Calculated properties

Q: What does PET-OMat-S (machine-learned potential) give for La₂Ir₄GeSi₃ (P4̄m2)?
A: The compression modulus is 158 GPa.

Task: estimate the MACE-MPA-0 (machine-learned potential) result for Fe₂PtCu₂Ni₂ (C2/m).
Answer: compression modulus 172 GPa

Q: What does MACE-MPA-0 (machine-learned potential) give for MgMnNi₂N (P4/mmm)?
A: The compression modulus is 139 GPa.

Q: What does DFT-r2SCAN give for PdAgSn4 (P4/mmm)?
A: The compression modulus is 74 GPa.

Q: What does DFT-r2SCAN give for SrEu₄Ag₅ (P4/mmm) (lattice fixed to that of SrCa₄Ag₅)?
A: The compression modulus is 49 GPa.

Q: What does PET-OMat-S (machine-learned potential) give for MoPdPt (Cmmm)?
A: The compression modulus is 210 GPa.

Task: estimate the DFT-PBEsol result for CdSb2 (I4122).
Answer: compression modulus 36 GPa

Task: estimate the rev-vdW-DF2 result for CuInTe₂ (Pm) (remark: doubtful: the cell is unstable against strain in DFT).
Answer: compression modulus 23 GPa
Experiment gives CuInTe2 (chalcopyrite, I-42d) a bulk modulus of 45.4 GPa.